{"compound": "InF3(01-12) slab", "system": "reaction In(acac)* + F* + Sn(acac)2(g) → In(acac)2* + SnF(acac)(g) at a top In atom (originally bonded to 6 F), simulation cell with a 1.17 nm² cross-section parallel to the surface", "method": "r2SCAN+rVV10", "remark": "not checked against measurements; a state may be metastable; crowded by its periodic images", "reaction energy of the ligand's uptake [eV]": -0.14}